We ran LAK on r2SCAN geometries on an O atom (bonded to 1 Ga and 3 Zn at 1.83 to 2.30 Å) in amorphous InGaZnO4 (cooled at 3 K/ps) (defect-free, quenched sample 8) (remark: such values missed their lab check; a learned potential made the glass) and found that its C_Q(¹⁷O) is 2.91 MHz.